formula & system & functional & remark & change in the cell's outward dipole (after the step, with any gaseous product gone, from the surface before the step) [e Å] \\
\hline
α-cristobalite SiO2(101) with a single-silanol surface concentration of 4.9 × 10¹⁴ cm⁻² & reaction La-O-H* + SiH(NMe2)3 → La-O-SiH(NMe2)2* + HNMe2 (next cycle's ligand exchange; following O-H* + LaCp3 → O-La(C5H5)2* + CpH and then O-La(C5H5)2* + H2O → O-La(C5H5)(OH)* + CpH and then O-La(C5H5)(OH)* + H2O → O-La(OH)2* + CpH; the grafted La is bonded to two O and two OH of the surface), simulation box cross-sectional area: 1.63 nm2 & r2SCAN+rVV10 & the reference surface relaxed to a lower form; the starting fragment isn't quite the equation's & 0.56 \\